Calculated properties

Cs3RbAu2P2 (Pm) by GGA-PBEsol -> directional harmonic mean hole mass ⟨1/mh*⟩⁻¹ 0.903 m_e, polycrystalline shear modulus in the Voigt-Reuss-Hill approximation 6.88 GPa, Young's modulus E in the Hill approximation 18.49 GPa, Poisson's ratio (Hill) 0.343, polycrystalline longitudinal sound velocity 2.194 km/s, transverse elastic wave velocity in the polycrystal 1.072 km/s
Sr2CaSbBr3 (P4/mmm) by GGA-PBEsol -> directional harmonic mean hole mass ⟨1/mh*⟩⁻¹ 0.291 m_e, polycrystalline shear modulus in the Voigt-Reuss-Hill approximation 18.34 GPa, Young's modulus E in the Hill approximation 45.67 GPa, second-order elastic constant C11 69.96 GPa, second-order elastic constant C12 6.94 GPa, second-order elastic constant C13 8.34 GPa
Li₅PS (P4/mmm, #123) by SOGGA -> directional harmonic mean hole mass ⟨1/mh*⟩⁻¹ 0.421 m_e, polycrystalline shear modulus in the Voigt-Reuss-Hill approximation 39.45 GPa, Young's modulus E in the Hill approximation 91.50 GPa, second-order elastic constant C11 111.0 GPa, second-order elastic constant C12 -1.20 GPa
AlRbSi (P6₃/mmc, #194) by PBEsol+SOC (remark: doubtful: the gap is so narrow that the bands may be inverted) -> directional harmonic mean hole mass ⟨1/mh*⟩⁻¹ 0.251 m_e
ordered HfSn₀.₅Ge₀.₅O₄ (Cmmm, #65) by r²SCAN -> directional harmonic mean hole mass ⟨1/mh*⟩⁻¹ 1.798 m_e
HgZn3TeS3 (Cm) by r²SCAN (remark: doubtful) -> directional harmonic mean hole mass ⟨1/mh*⟩⁻¹ 0.310 m_e
RuLiF₆ (P312, #149) by DFT-LDA (remark: doubtful) -> directional harmonic mean hole mass ⟨1/mh*⟩⁻¹ 5.181 m_e
TlKTeSe₄ (Cm, #8) by r2SCAN+SOC (remark: doubtful) -> directional harmonic mean hole mass ⟨1/mh*⟩⁻¹ 0.742 m_e
TiSiC₂ (P3m1, #156) by GGA-PBEsol -> directional harmonic mean hole mass ⟨1/mh*⟩⁻¹ 0.335 m_e, polycrystalline shear modulus in the Voigt-Reuss-Hill approximation 77.91 GPa, Young's modulus E in the Hill approximation 204.2 GPa, second-order elastic constant C11 345.9 GPa, second-order elastic constant C12 131.1 GPa
PbIrZrLi (F4̄3m, #216) by DFT-LDA -> directional harmonic mean hole mass ⟨1/mh*⟩⁻¹ 0.621 m_e
WZn₂CaO₆ (R3, #146) by GGA-PBEsol -> directional harmonic mean hole mass ⟨1/mh*⟩⁻¹ 1.951 m_e, polycrystalline shear modulus in the Voigt-Reuss-Hill approximation 59.34 GPa, Young's modulus E in the Hill approximation 155.6 GPa, second-order elastic constant C11 237.7 GPa, second-order elastic constant C12 107.9 GPa
TlFeB2O6 (R-3) by r²SCAN (remark: not the ground state) -> directional harmonic mean hole mass ⟨1/mh*⟩⁻¹ 1.624 m_e, largest atomic spin magnetic moment 4.117 μ_B
Sc₂H₂O₂SeS (Pm, #6) by DFT-LDA (remark: doubtful) -> directional harmonic mean hole mass ⟨1/mh*⟩⁻¹ 0.690 m_e
Mg₃PbTeSSe₂ (Cm, #8) by r²SCAN (remark: doubtful) -> directional harmonic mean hole mass ⟨1/mh*⟩⁻¹ 0.916 m_e
CsTlBr2 (R-3m) by GGA-PBEsol (remark: doubtful) -> directional harmonic mean hole mass ⟨1/mh*⟩⁻¹ 1.264 m_e
In₃ScTe₆ (R3, #146) by r²SCAN (remark: doubtful: the gap is so narrow that the bands may be inverted) -> directional harmonic mean hole mass ⟨1/mh*⟩⁻¹ 0.549 m_e
CuSiAsS (R3m, #160) by TASK -> directional harmonic mean hole mass ⟨1/mh*⟩⁻¹ 0.452 m_e
Sr₃OS₂ (P3̄m1, #164) by r²SCAN -> directional harmonic mean hole mass ⟨1/mh*⟩⁻¹ 0.632 m_e
ordered AlSe₀.₅S₀.₅ (P2/m, #10) by DFT-LDA -> directional harmonic mean hole mass ⟨1/mh*⟩⁻¹ 0.900 m_e
ordered MgS₀.₂₅Se₀.₂₅Te₀.₅ (R3m, #160) by r²SCAN -> directional harmonic mean hole mass ⟨1/mh*⟩⁻¹ 0.545 m_e
GaAg₂BS₄ (I4̄, #82) by vdW-DF-cx -> directional harmonic mean hole mass ⟨1/mh*⟩⁻¹ 0.816 m_e
ordered YSc₀.₅In₀.₅N₂ (Cmmm, #65) by HLE17 -> directional harmonic mean hole mass ⟨1/mh*⟩⁻¹ 0.457 m_e
antimony tritelluride (Fdd2, #43) by TASK (remark: doubtful) -> directional harmonic mean hole mass ⟨1/mh*⟩⁻¹ 0.186 m_e [expt.: Sb2Te3 (trigonal, R-3m): hole mass = 0.34 m_e (density-of-states)]
V₂ScLuO₈ (I4̄m2, #119) by r²SCAN -> directional harmonic mean hole mass ⟨1/mh*⟩⁻¹ 5.302 m_e